- N-doped Σ7 (0001) twist grain boundary in hcp Ru, solute coverage of one atom per 1.33 nm²: RPBE (remark: the same calculation in r2SCAN missed its lab check) E_seg,min (from a bulk Ru interstitial site, negative if bound) -1.38 eV